Simulation summary

crystal & space group & system & theory & remark & result \\
\hline
low-cristobalite SiO$_2$(101) (single-silanol coverage: 4.9 nm⁻²) & - & band of the rock of CH3 bonded to C (mixed with the rock of CH2 bonded to C and N; the 2nd highest in wavenumber of 3 such; one mode per cell) at the reacting site after the step O-H* + SiMe3(NEt2) → O-SiMe2(NEt2)* + CH4, 1.6 nm² cell & rev-vdW-DF2 & not checked against measurements; the product may have lower forms & surface-normal component of the infrared intensity per cell 1.3 km/mol \\
C1 W2 & No. 162 & vacancy-assisted gallium migration, on W's site, paired with a vacancy of W, rich limits set by the pure elements or spontaneous vacancies, ignoring other compounds & PBEsol on r²SCAN geometries & the same calculation in r2SCAN missed its lab check; diffusion in real samples may be far faster & activation energy for diffusion including vacancy formation in the tungsten-rich limit 4.32 eV; activation energy for diffusion including vacancy formation in the carbon-rich limit 4.22 eV \\
Al(111) (clean surface) & - & ordered monolayer of the thiol C4H10S (R-SH → RS* + ½ H2, R = butyl), 4.84 molecules per nm², 1 per cell & optB88-vdW on rev-vdW-DF2 geometries & not checked against measurements; noisy by about 0.05 eV & work function Φ of the uncoated substrate 4.26 eV \\
Si(110) slab with H atoms on the remaining surface sites & - & band of the Si-H stretch of SiH2 bonded to Cl and Ge (the higher in wavenumber of 2 such; one mode per cell) at the reacting site after the step SiH2Cl2(g) → SiH2Cl* + Cl* (at two bonded surface atoms (bare Si and bare Ge)), 1.3 nm² cell & rev-vdW-DF2 & the product may have lower forms & harmonic wavenumber 2181 1/cm \\
a bilayer of HfSSe (S-Hf-Se from the bottom) midway between AbC AcB and AbC BaC stacking & - & sites lettered from the bottom, anions in capitals & HSE06-D3(BJ) on r²SCAN+rVV10 geometries & not checked against measurements & out-of-plane potential difference (top minus bottom, in vacuum) -78.6 mV \\
rutile GeO$_2$ & - & germanium-site technetium, net spin 3 μB at charge 0 and 2 μB at charge -1 & HSE06 & such energies were too low in their lab check & vertical electron photoionization energy of the defect in charge state -1 0.93 eV; E$_{em}$^vert (h⁺ capture, initial q = -1) 2.84 eV \\
interstitial hydrogen near the interface between Si$_2$N$_2$O and Si(001) & - & 4.5 Å into the amorphous Si2N2O from interface 2, bonded to 1 N at charge +1, bonded to 1 N at charge -1 & HSE06 & one site in one model; its depth differs with its charge & net magnetic moment (spin only) in charge state +1 0.00 μB; closest-neighbor bond length of the H atom, to N, charge state +1 1.011 angstrom; net atomic charge on the H atom from IAO population analysis, charge state +1 0.32 e \\
gas-phase proton-transfer reaction BClI$_2$ + HI → BI$_3$ + HCl & - & - & ωB97X-D3(BJ) & - & length of the new hydrogen–chlorine bond in the second reaction product 1.28 angstrom; MBO(H–Cl) for the new bond in the second product 0.99 \\
amorphous In-Zn mixed oxide with a molar In-to-Zn ratio of 5:1 & - & O atom (bonded to 3 In and 1 Zn; 3.07 Å from the defect) at an O vacancy holding two H (charge +2; as one H on metal and a hydroxyl; the missing O was bonded to 2 In and 1 Zn; nearest metals Zn at 1.9 Å, In at 2.3 Å, In at 2.5 Å, Zn at 2.7 Å and In at 3.4 Å) & LAK on r²SCAN geometries & such values missed their lab check; a learned potential made the glass & ¹⁷O quadrupolar coupling constant C_Q 3.47 MHz \\
amorphous indium gallium zinc oxide with an atomic ratio of In:Ga:Zn = 1:1:4 & - & O atom (of a hydroxyl; neighbours Zn at 1.98 Å (which has 3 O), Zn at 2.01 Å (4 O), Zn at 2.15 Å (5 O); H at 1.002 Å; 1.0 Å from the defect) at interstitial H (charge -1; as a hydroxyl; nearest metals Zn at 2.3 Å, Zn at 2.7 Å, Zn at 2.7 Å, Ga at 2.8 Å and In at 2.8 Å) & LAK ΔSCF on r²SCAN geometries & a learned potential made the glass; metals trap two of the electrons, and in HSE06 such forms are almost never as stable as charge +1; includes a lasting rearrangement of the glass; without the cell's charged background, about 0.2 eV higher per unit of positive charge & O 1s chemical shift in binding energy, referenced to the average of all O sites in the defect-free film 0.94 eV \\
the gas-phase protolysis Ga(NH2)F2 + NH3 → Ga(NH2)2F + HF & - & - & collision-limit rate theory on r²SCAN-D4//ωB97X-D3(BJ) & the same calculation in ωB97M-V missed its lab check on rates; no saddle was found, and the real rate may be far lower; the pair may be trapped as a complex & log10 rate constant (upper bound, cm3 molecule-1 s-1, 100 °C, high-P limit) -15.5; log10 rate constant (upper bound, cm3 molecule-1 s-1, 200 °C, high-P limit) -14.0; log10 rate constant (upper bound, cm3 molecule-1 s-1, 300 °C, high-P limit) -13.1; log10 rate constant (upper bound, cm3 molecule-1 s-1, 400 °C, high-P limit) -12.3 \\
Hf1 O4 Zr1 & No. 7 & hafnium-site strontium next to zirconium-site yttrium, polar orthorhombic phase, Hf and Zr in alternate (001) planes, charge -1, atom: O with 1 O at 1.49 Å, 1 Hf at 2.08 Å, 1 Y at 2.24 Å and 1 Sr at 2.64 Å, 2.2 Å from the defect & r²SCAN ΔSCF & such values missed their lab check; less sure, as charge may have moved towards the hole & O 1s core-level shift relative to the same site in the perfect crystal 2.75 eV; O 1s BE shift referenced to the mean over O sites in the pristine host 2.53 eV; final-state term of the O 1s CLS (referenced to the equivalent site in the defect-free bulk) 0.07 eV \\
cubic diamond (C) & - & germanium substitutional next to the carbon self-interstitial, charge -1, spin 1/2, about Cs symmetry, nucleus: C with 4 C at 1.44 to 1.60 Å, 2.26 Å from the atom with the most spin, mean of 2 alike & HSE06 & - & smallest-magnitude principal component of the carbon-13 HFC tensor 29.4 MHz; A(¹³C) principal value (second largest in magnitude) 30.0 MHz; principal ¹³C hyperfine coupling constant of largest magnitude 39.9 MHz; core spin-polarisation contribution to the ¹³C Fermi contact term -2.57 MHz \\
hydrolytic scission of the Si–N linkage of SiF$_3$-N(SiH$_3$)$_2$, a molecular model of silicon nitride, facilitated by F⁻ in aqueous medium & - & 3 further explicit waters, etchant at 1 mol/L, an alternative to the lowest path found, associative path & PBE0-D3(BJ)/SMD//B3LYP-D4 & this method missed its lab check; ωB97M-V's Si-N barriers are far below those from measured etch rates & activation free energy at 25 °C (largest rise from the reactants or any earlier minimum) 41.5 kJ/mol \\
Mg- and Nb-codoped o-ZrO$_2$ (Pca2₁), Mg at 3.12% and Nb at 6.25% of the cation sublattice & - & stress-free, one quasi-random Zr29Nb2MgO64 cell, uniform polarization reversal with the polar and spacer layers swapping roles & HSE06 on r²SCAN+rVV10 geometries & the band's highest image may be no saddle; another path to the same state is lower & theoretical electronic band gap (at the transition state) 5.19 eV \\
hydroxylated monoclinic ZrO$_2$($\bar{1}$11) with 2.3 singly coordinated (terminal) OH, 2.3 bridging OH and 2.3 H$_2$O per nm² & - & reaction O-H* + ZnEt2 → O-ZnEt* + C2H6 (first ligand exchange), 1.33 nm² cell & transition-state theory on ωB97M-V//r²SCAN+rVV10 & r2SCAN+rVV10 missed its lab check on barriers; other bonds change too & log k (base 10, s⁻¹) referenced to the adsorbed state, T = 100 °C 5.9; log k (base 10, s⁻¹) referenced to the adsorbed state, T = 200 °C 7.5; log k (base 10, s⁻¹) referenced to the adsorbed state, T = 300 °C 8.5; log k (base 10, s⁻¹) referenced to the adsorbed state, T = 400 °C 9.2 \\
180° ferroelectric domain wall parallel to (010) in the polar orthorhombic (Pca2_1) phase of Hf$_{0.833}$Y$_{0.083}$Nb$_{0.083}$O$_2$ & - & with the tetragonal pattern kept and the polar layers in register, one random arrangement of 216 sites & r²SCAN+rVV10 & - & monodomain lattice parameter a 5.245 angstrom; lattice constant b (of a single domain) 5.033 Å; single-domain lattice constant c 5.058 angstrom \\
amorphous In-Zn mixed oxide with a molar In-to-Zn ratio of 1:2 & - & O atom (bonded to 1 In and 3 Zn; 2.84 Å from the defect) at an O vacancy holding one H (charge -1; as H on metal; the missing O was bonded to 4 Zn; nearest metals Zn at 1.8 Å, Zn at 1.8 Å, Zn at 2.0 Å, Zn at 2.1 Å and Zn at 2.9 Å) & r2SCAN & not checked against measurements; a learned potential made the glass; it may ionize in a larger cell; metals trap two of the electrons, and in HSE06 such forms are almost never as stable as charge +1; without the cell's charged background, about 0.2 eV higher per unit of positive charge; with the core hole its sign may differ & O 1s binding energy shift without final-state effects, relative to the O average in the defect-free film -0.07 eV; O 1s BE shift (initial state only, same atom, defective minus pristine) -0.01 eV \\
hydroxylated α-Al$_2$O$_3$(0001) surface with 15.3 bridging OH groups per nm² & - & band of the C-H stretch of CH bonded to two C and Ru (4 modes per cell) at the reacting site after the step O-H* + Ru(EtCp)2 → O-Ru(EtCp)* + EtCpH, 1.4 nm² cell & r²SCAN+rVV10 & such values missed their lab check in r2SCAN+rVV10; the product may have lower forms & harmonic wavenumber of the lowest mode in the band 3168 1/cm; harmonic frequency ω of the band's highest-frequency mode 3205 1/cm \\
w-AlN & - & aluminum-site beryllium next to aluminum-site germanium, charge +1, spin 1/2, about C1 symmetry, nucleus: Al with 4 N at 1.86 to 1.90 Å, 1.89 Å from the atom with the most spin & r²SCAN on HSE06 geometries & the isotropic part lacks core polarization & isotropic hyperfine parameter a for ²⁷Al -27.2 MHz; ²⁷Al anisotropic hyperfine constant b (A∥ = a + 2b) 0.80 MHz \\
Ni2Si & Pnma & free-standing 1.75 nm thick (001) film, 30 atomic layers, both faces Ni-terminated and cut 0.64 Å above the next Si layer, 300 K, current along [010] & RPBE on rescaled r²SCAN geometries & not checked against measurements & ballistic Landauer conductance per width 12.3 G₀/nm; G$_{ballistic}$/A 0.534 ×10¹⁵ S/m²; per-area ballistic conductance ratio (G/A)/(G/A)_bulk 0.828; conductivity normalised by its bulk value at the same constant τ 0.666 \\
amorphous Ga-Zn mixed oxide with a molar Ga-to-Zn ratio of 5:1 & - & O atom (neighbours Ga at 1.85 Å (which has 4 O), Ga at 2.02 Å (4 O), Ga at 2.06 Å (5 O), Ga at 2.13 Å (6 O)), defect-free, quenched sample 8 & LAK ΔSCF on r²SCAN geometries & not checked against measurements; a learned potential made the glass & O 1s chemical shift in binding energy, referenced to the average of all O sites in the defect-free film 0.44 eV \\
Pt & No. 225 & Ar bound to a monovacancy, vacancies in equilibrium, under 1 bar of Ar, if no compound forms & r2SCAN & not checked against measurements; run without spin, though r2SCAN would give the crystal moments & common logarithm of the equilibrium Ar-to-host atom ratio in solid solution at 100 °C -84.9; common logarithm of the equilibrium Ar-to-host atom ratio in solid solution at 400 °C -50.1; common logarithm of the equilibrium Ar-to-host atom ratio in solid solution at 800 °C -33.9 \\
vapor-phase ligand metathesis of Zr(C$_2$H$_5$)F$_3$ with Zn(C$_2$H$_5$)$_2$ giving Zr(C$_2$H$_5$)$_2$F$_2$ and Zn(C$_2$H$_5$)F & - & - & collision-limit rate theory on r²SCAN-D4//ωB97X-D3(BJ) & not checked against measurements; no saddle was found, and the real rate may be far lower & log10 rate constant (upper bound, cm3 molecule-1 s-1, 100 °C, high-P limit) -25.5; log10 rate constant (upper bound, cm3 molecule-1 s-1, 200 °C, high-P limit) -22.1; log10 rate constant (upper bound, cm3 molecule-1 s-1, 300 °C, high-P limit) -19.9; log10 rate constant (upper bound, cm3 molecule-1 s-1, 400 °C, high-P limit) -18.3 \\
the reaction Rh(hfac)(CO)2* → Rh(CF3C(O)CC(CF3)O)(CO)2* + H* on Rh(111) precovered with 10.2 Si per nm² & - & 1.57 nm² cell, hfac: hexafluoroacetylacetonate & optB88-vdW//rev-vdW-DF2 & the same calculation in rev-vdW-DF2 missed its lab check on clean surfaces' barriers; the barrier may be too high, as the path starts above the reactants' lowest state; the surface itself rearranges & energy of the activated complex relative to the reactant in the gas phase -2.30 eV \\
amorphous indium gallium zinc oxide with an atomic ratio of In:Ga:Zn = 2:3:1 & - & Ga atom (bonded to 5 O; 3.80 Å from the defect) at an O vacancy holding one H (charge +1; as H on metal; the missing O was bonded to 1 In, 1 Ga and 1 Zn; nearest metals In at 1.7 Å, Zn at 2.1 Å, Ga at 2.4 Å, In at 3.2 Å and In at 3.4 Å) & r2SCAN & not checked against measurements; a learned potential made the glass; includes a lasting rearrangement of the glass; without the cell's charged background, about 0.2 eV higher per unit of positive charge; with the core hole its sign may differ & Ga 1s binding energy shift without final-state effects, relative to the Ga average in the defect-free film 0.20 eV; Ga 1s BE shift (initial state only, same atom, defective minus pristine) -0.21 eV \\
amorphous In-Ga-Zn oxide (In:Ga:Zn = 3:2:1) & - & O atom (bonded to 2 In and 1 Ga at 1.81 to 2.14 Å), defect-free, quenched sample 7 & r²SCAN with semicore states & such values missed their lab check; a learned potential made the glass & ¹⁷O quadrupolar coupling constant C_Q 5.21 MHz \\
Ir(111) (clean surface) & - & ordered monolayer of the carboxylic acid C13H10O2 (R-COOH → RCOO* + ½ H2, R = biphenyl-4-yl), 5.24 molecules per nm², 2 per cell & optB88-vdW on rev-vdW-DF2 geometries & not checked against measurements; noisy by about 0.05 eV & work function Φ of the uncoated substrate 5.77 eV \\
amorphous Ga-Zn mixed oxide with a molar Ga-to-Zn ratio of 2:1 & - & O atom (bonded to 2 Ga and 2 Zn; to 2 Ga and 1 Zn without the defect; 2.57 Å from the defect) at an O vacancy with one H 3.6 Å away (charge -1; as H on metal; the missing O was bonded to 2 Ga and 1 Zn; the metals nearest to the vacant site are Ga at 1.5 Å, Ga at 1.6 Å, Zn at 2.1 Å, Ga at 3.2 Å and Ga at 3.2 Å) & HSE06 on r²SCAN geometries & such values missed their lab check; a learned potential made the glass; metals trap two of the electrons; includes a lasting rearrangement of the glass & ¹⁷O quadrupolar coupling constant C_Q 5.03 MHz \\
wurtzite GaN & - & gallium-site indium next to gallium-site magnesium, charge 0, spin 1/2, about C1 symmetry, nucleus: Ga with 4 N at 1.92 to 1.95 Å, 5.05 Å from the atom with the most spin & HSE06 & may not be the lowest state of this charge; the cell is far too small for this state; sensitive to the k-mesh & ⁶⁹Ga nuclear quadrupole coupling eQV_zz/h -9.03 MHz; asymmetry of the EFG tensor 0.61; Voronoi spin population of the atom -0.001 electrons; site-projected net spin of s character (PAW sphere) -0.002 electrons; atomic d spin population ρ$_d$ (PAW sphere) 0.003 electrons \\
amorphous In-Ga mixed oxide with a molar In-to-Ga ratio of 1:5 & - & O atom (bonded to 3 Ga; 3.13 Å from the defect) at an O vacancy (charge +2; the missing O was bonded to 3 Ga; nearest metals Ga at 2.1 Å, Ga at 2.4 Å, Ga at 3.0 Å, Ga at 3.1 Å and Ga at 3.6 Å) & r2SCAN & not checked against measurements; a learned potential made the glass; includes a lasting rearrangement of the glass; without the cell's charged background, about 0.2 eV higher per unit of positive charge; with the core hole its sign may differ & O 1s binding energy shift without final-state effects, relative to the O average in the defect-free film 0.71 eV; O 1s BE shift (initial state only, same atom, defective minus pristine) 0.16 eV \\
polar orthorhombic Hf$_{0.5}$Zr$_{0.5}$O$_2$ (space group Pca2_1) with 12.5% of the cations replaced by Ta and 6.25% of the anions replaced by N & - & stress-free, one quasi-random Hf14Zr14Ta4O60N4 cell, uniform polarization reversal with oxygen crossing the cation planes, through Pbcm & PBEsol & not checked against measurements & switching barrier E$_b$ 136.9 meV per formula unit; energy offset of the reversed-polarization state from the starting state, without dopant migration 5.3 meV per formula unit; ½ΔP on switching, c-axis component 66.8 μC cm⁻² \\